DFT results

1. tetragonal RbFe2P2 in I4/mmm, N_i defect: r2SCAN meta-GGA binding energy of a single interstitial N atom -1.36 eV, change in cell volume induced by one extra nitrogen atom 10.7 Å³, change in total magnetization of the cell upon insertion of one N atom 1 μB
2. cubic FeCo10B3 in Fm-3m, N_i defect: r2SCAN meta-GGA binding energy of a single interstitial N atom -0.90 eV, change in cell volume induced by one extra nitrogen atom 5.0 Å³, change in total magnetization of the cell upon insertion of one N atom -1.02 μB